Cu2NI (C2), (100) surface, 7.0 Å film
functional: PBE+D4
remark: doubtful: the average over energy may be far from the value at the Fermi level itself, and can even change the other way
density of states within about 0.2 eV of the Fermi level: 0.484 states/eV per atom